DFT results

DFT (r2SCAN) gives InGa10N11 (Imm2) a crystallographic density Dx of 6.23 g/cm³, an energy relative to the most stable decomposition products of 24 meV per atom and a cohesive energy Ec of 4.37 eV/atom.
DFT (r2SCAN) predicts that RaAu (Pnma) has a formation energy of -0.7 eV/atom.